DFT results

[r²SCAN shifted to the HSE06 gap] InPdLa2O6 (P21/c): refractive index at long wavelengths = 2.38, electronic permittivity = 5.66, refractive index at 589 nm = 2.86, birefringence at long wavelengths = 0.100, birefringence at 589 nm = 0.426, onset of direct absorption at 1 per μm = 1.99 eV
[r²SCAN+rVV10 shifted to the HSE06 gap] CeInTe2 (R-3m): refractive index at long wavelengths = 3.31, electronic permittivity = 10.9, refractive index at 589 nm = 3.94, birefringence at long wavelengths = 0.073, birefringence at 589 nm = 0.180, onset of direct absorption at 1 per μm = 0.92 eV
[r²SCAN shifted to the HSE06 gap] ScRaNaSi2O7 (P21/m): refractive index at long wavelengths = 1.72, electronic permittivity = 2.96, refractive index at 589 nm = 1.74, birefringence at long wavelengths = 0.029, birefringence at 589 nm = 0.031, Abbe number = 54
[r²SCAN+rVV10 shifted to the HSE06 gap] NiCs4As2 (R-3m): refractive index at long wavelengths = 2.30, electronic permittivity = 5.30, refractive index at 589 nm = 3.30, birefringence at long wavelengths = 0.558, birefringence at 589 nm = 2.895, onset of direct absorption at 1 per μm = 1.80 eV
[r²SCAN shifted to the HSE06 gap] Rb5SbO5 (C2): refractive index at long wavelengths = 1.72, electronic permittivity = 2.96, refractive index at 589 nm = 1.76, birefringence at long wavelengths = 0.086, birefringence at 589 nm = 0.106, Abbe number = 22
[r²SCAN+rVV10 shifted to the HSE06 gap] Pr2OCl3 (C2/m): refractive index at long wavelengths = 2.32, electronic permittivity = 5.37, refractive index at 589 nm = 2.50, birefringence at long wavelengths = 0.134, birefringence at 589 nm = 1.054, onset of direct absorption at 1 per μm = 1.68 eV
[r²SCAN+U shifted to the HSE06 gap] TiPaFe2O6 (P1): refractive index at long wavelengths = 2.18, electronic permittivity = 4.73, refractive index at 589 nm = 2.31, birefringence at long wavelengths = 0.079, birefringence at 589 nm = 0.153, onset of direct absorption at 1 per μm = 2.22 eV
[r²SCAN shifted to the HSE06 gap] Mg3KRb2H9 (R-3m): refractive index at long wavelengths = 1.73, electronic permittivity = 2.99, refractive index at 589 nm = 1.77, birefringence at long wavelengths = 0.018, birefringence at 589 nm = 0.021, Abbe number = 25
[r²SCAN+rVV10 shifted to the HSE06 gap] MnLaBa2Te5 (Cmc21): refractive index at long wavelengths = 3.16, electronic permittivity = 9.98, refractive index at 589 nm = 2.39, birefringence at long wavelengths = 0.624, birefringence at 589 nm = 0.809, onset of direct absorption at 1 per μm = 0.77 eV
[r²SCAN shifted to the HSE06 gap+SOC] Tl2HgSnTe4 (I-42m): refractive index at long wavelengths = 3.80, electronic permittivity = 14.5, refractive index at 589 nm = 4.15, birefringence at long wavelengths = 0.265, birefringence at 589 nm = 0.829, onset of direct absorption at 1 per μm = 0.88 eV
[r²SCAN+rVV10 shifted to the HSE06 gap] Cs2VSe2S (C2/m): refractive index at long wavelengths = 2.12, electronic permittivity = 4.50, refractive index at 589 nm = 2.31, birefringence at long wavelengths = 0.303, birefringence at 589 nm = 0.474, onset of direct absorption at 1 per μm = 2.19 eV
[r²SCAN+rVV10 shifted to the HSE06 gap] GeSb2Te4 (R3m): refractive index at long wavelengths = 6.34, electronic permittivity = 40.2, refractive index at 589 nm = 5.31, birefringence at long wavelengths = 0.693, birefringence at 589 nm = 1.630, onset of direct absorption at 1 per μm = 0.46 eV; vs measured: GeSb2Te4 (amorphous): refractive index 4.1 (film, at 650 nm)
[r²SCAN shifted to the HSE06 gap] K2Bi(CO3)(PO4) (P21/m): refractive index at long wavelengths = 1.65, electronic permittivity = 2.74, refractive index at 589 nm = 1.68, birefringence at long wavelengths = 0.049, birefringence at 589 nm = 0.049, Abbe number = 35
[r²SCAN shifted to the HSE06 gap] AgPtF6 (C2/c): refractive index at long wavelengths = 2.30, electronic permittivity = 5.27, refractive index at 589 nm = 2.75, birefringence at long wavelengths = 0.645, birefringence at 589 nm = 1.058, onset of direct absorption at 1 per μm = 1.62 eV
[r²SCAN+rVV10 shifted to the HSE06 gap] C12H20Si2 (C2221): refractive index at long wavelengths = 1.69, electronic permittivity = 2.86, refractive index at 589 nm = 1.72, birefringence at long wavelengths = 0.196, birefringence at 589 nm = 0.215, Abbe number = 38
[r²SCAN+rVV10 shifted to the HSE06 gap] LuLaCs2S4 (P-3m1): refractive index at long wavelengths = 2.18, electronic permittivity = 4.73, refractive index at 589 nm = 2.27, birefringence at long wavelengths = 0.058, birefringence at 589 nm = 0.072, Abbe number = 15
[r²SCAN shifted to the HSE06 gap] AlInSrF6 (P312): refractive index at long wavelengths = 1.54, electronic permittivity = 2.38, refractive index at 589 nm = 1.57, birefringence at long wavelengths = 0.020, birefringence at 589 nm = 0.023, Abbe number = 27
[r²SCAN shifted to the HSE06 gap] half-Heusler PdYSb: refractive index at long wavelengths = 3.86, electronic permittivity = 14.9, refractive index at 589 nm = 4.39, onset of direct absorption at 1 per μm = 1.32 eV, computed onset above band gap = 0.88 eV, onset of direct absorption at 10 per μm = 1.41 eV
[r²SCAN shifted to the HSE06 gap] ULi3N3 (Pm-3m): refractive index at long wavelengths = 2.79, electronic permittivity = 7.80, refractive index at 589 nm = 3.32, onset of direct absorption at 1 per μm = 2.35 eV, computed onset above band gap = 1.34 eV, onset of direct absorption at 10 per μm = 2.44 eV
[r²SCAN+rVV10 shifted to the HSE06 gap] KNa2SbBr6 (R3): refractive index at long wavelengths = 1.95, electronic permittivity = 3.80, refractive index at 589 nm = 2.05, birefringence at long wavelengths = 0.006, birefringence at 589 nm = 0.010, Abbe number = 13
[r²SCAN+rVV10 shifted to the HSE06 gap] AlAsS4 (P222): refractive index at long wavelengths = 2.16, electronic permittivity = 4.68, refractive index at 589 nm = 2.25, birefringence at long wavelengths = 0.118, birefringence at 589 nm = 0.123, Abbe number = 16
[r²SCAN+rVV10 shifted to the HSE06 gap] C14H10BrN3 (Cc): refractive index at long wavelengths = 1.99, electronic permittivity = 3.98, refractive index at 589 nm = 2.27, birefringence at long wavelengths = 0.668, birefringence at 589 nm = 1.034, onset of direct absorption at 1 per μm = 2.56 eV
[r²SCAN shifted to the HSE06 gap] tetragonal TaYBa2O6: refractive index at long wavelengths = 2.01, electronic permittivity = 4.04, refractive index at 589 nm = 2.05, birefringence at long wavelengths = 0.007, birefringence at 589 nm = 0.008, Abbe number = 37
[r²SCAN shifted to the HSE06 gap] LaB2O4Br (P-1): refractive index at long wavelengths = 1.80, electronic permittivity = 3.25, refractive index at 589 nm = 1.83, birefringence at long wavelengths = 0.031, birefringence at 589 nm = 0.031, Abbe number = 49
[r²SCAN shifted to the HSE06 gap] GaS (Pnnm): refractive index at long wavelengths = 2.50, electronic permittivity = 6.25, refractive index at 589 nm = 2.69, birefringence at long wavelengths = 0.074, birefringence at 589 nm = 0.166, Abbe number = 9.7; vs measured: GaS (P63/mmc): refractive index 2.715 (at 633 nm); GaS (hexagonal, P63/mmc): electronic permittivity 5.3 (along c)
[r²SCAN+rVV10 shifted to the HSE06 gap] Cu2AgFrCl4 (I222): refractive index at long wavelengths = 1.78, electronic permittivity = 3.17, refractive index at 589 nm = 1.82, birefringence at long wavelengths = 0.022, birefringence at 589 nm = 0.027, Abbe number = 30
[r²SCAN+U shifted to the HSE06 gap] Cr2GaInO6 (R3): refractive index at long wavelengths = 2.09, electronic permittivity = 4.37, refractive index at 589 nm = 2.14, birefringence at long wavelengths = 0.017, birefringence at 589 nm = 0.015, Abbe number = 30
[r²SCAN shifted to the HSE06 gap] Mg4CaS5 (C2/m): refractive index at long wavelengths = 2.22, electronic permittivity = 4.92, refractive index at 589 nm = 2.29, birefringence at long wavelengths = 0.005, birefringence at 589 nm = 0.005, Abbe number = 24
[r²SCAN shifted to the HSE06 gap] Cu2Li3F7 (Cmc21): refractive index at long wavelengths = 1.50, electronic permittivity = 2.25, refractive index at 589 nm = 1.52, birefringence at long wavelengths = 0.050, birefringence at 589 nm = 0.061, Abbe number = 35
[r²SCAN shifted to the HSE06 gap] OsCa3LiO6 (R-3c): refractive index at long wavelengths = 2.11, electronic permittivity = 4.44, refractive index at 589 nm = 2.24, birefringence at long wavelengths = 0.039, birefringence at 589 nm = 0.076, onset of direct absorption at 1 per μm = 2.71 eV
[r²SCAN shifted to the HSE06 gap] Be2YRbF8 (C2/m): refractive index at long wavelengths = 1.36, electronic permittivity = 1.84, refractive index at 589 nm = 1.36, birefringence at long wavelengths = 0.011, birefringence at 589 nm = 0.011, Abbe number = 110
[r²SCAN+rVV10 shifted to the HSE06 gap] ordered Cs0.2K0.8Br (Immm): refractive index at long wavelengths = 1.61, electronic permittivity = 2.61, refractive index at 589 nm = 1.64, birefringence at long wavelengths = 0.003, birefringence at 589 nm = 0.004, Abbe number = 38